Simulation summary

We ran optB88-vdW//r2SCAN+rVV10 on SiH3(NSi2H6) adsorbed on methylated a-SiO2 representing SiOCH, with surface densities of 2.8 nm⁻² for Si-CH3 and 1.4 nm⁻² for OH (1.45 nm² cell) (remark: not checked against measurements; one patch of a glass that a learned potential made; the slab may have a lower form) and found that its adsorption energy for molecular (undissociated) adsorption, negative if favourable is -0.77 eV.
We ran HSE06-D3(BJ)//r2SCAN+rVV10 on 2,2,6,6-tetramethyl-3,5-heptanedione (enol) adsorbed on amorphous Si3N4 surface with 4.3 NH2 nm⁻² and 4.3 NH nm⁻² (2.33 nm² cell) (remark: not checked against measurements; one patch of a glass that a learned potential made; the slab has a lower form) and found that its adsorption energy for molecular (undissociated) adsorption, negative if favourable is -0.88 eV.
We ran optB88-vdW//r2SCAN+rVV10 on tetrakis(tert-butoxo)hafnium adsorbed on a full inhibitor layer of aniline (bound by aniline → C6H6N* + ½ H2; 1.9 per nm²), less one molecule per cell, on clean ruthenium (0001) surface (1.57 nm² cell) (remark: not checked against measurements) and found that its adsorption energy for molecular (undissociated) adsorption, negative if favourable is -1.51 eV.
We ran optB88-vdW//r2SCAN+rVV10 on bis(ethylbenzene)molybdenum adsorbed on a full inhibitor layer of butanal (bound by butanal → C4H7O* + ½ H2; 4.0 per nm²), less one molecule per cell, on clean tungsten (110) surface (1.48 nm² cell) (remark: not checked against measurements) and found that its adsorption energy for molecular (undissociated) adsorption, negative if favourable is -1.25 eV.
When (cyclopentadienyl)tris(dimethylamido)hafnium adsorbed on a full inhibitor layer of pyrrole (bound by pyrrole → C4H4N* + ½ H2; 4.0 per nm²) on clean copper (111) surface (1.48 nm² cell) is calculated with r2SCAN+rVV10 (remark: not checked against measurements), the adsorption energy for molecular (undissociated) adsorption, negative if favourable is -0.92 eV.